Computed values

rhombohedral NaYS2 (0001)/cubic GaAs (111)B, lattice match 2 by r2SCAN+rVV10 -> interface separation energy 0.799 J/m², minimum interfacial distance 2.29 Å, potential step due to the interface dipole -2.71 eV
tetragonal CaHI (001)/tetragonal BaTiO3 (100) by r2SCAN+rVV10 -> interface separation energy 0.418 J/m², minimum interfacial distance 3.14 Å, potential step due to the interface dipole -0.896 eV
Fm-3m NbN(100) on Cmcm CaSO4(010) by r2SCAN+rVV10 (remark: this method failed a lab check: work of separation) -> interface separation energy 0.766 J/m²
hexagonal K3Bi (10-10)/cubic Cs2ZrCl6 (111) by r2SCAN+rVV10 -> interface separation energy 0.223 J/m², minimum interfacial distance 3.04 Å, potential step due to the interface dipole -0.841 eV
cubic Al (100)/monoclinic Gd3BiO3 (100) by r2SCAN+rVV10 (remark: this method failed a lab check: work of separation) -> interface separation energy 1.34 J/m²
cubic GaAs (100)/tetragonal ZrO2 (001) by r2SCAN+rVV10 -> interface separation energy 0.516 J/m², minimum interfacial distance 1.96 Å, potential step due to the interface dipole 0.454 eV
tetragonal NbIr (100)/cubic MgSe2 (110) by r2SCAN+rVV10 (remark: this method failed a lab check: work of separation) -> interface separation energy 3.36 J/m²
cubic LuPd (110)/tetragonal Ca4Sb2O (001) by r2SCAN+rVV10 (remark: this method failed a lab check: work of separation) -> interface separation energy 1.12 J/m²